Computed values

Within r2SCAN, SrMgSi [Pnma] (-1% uniaxial strain along [100]) is found to have an energy difference ΔE with respect to the unstrained lattice of 0.822 meV per atom and a uniaxial stress (tension positive) of -1.004 GPa.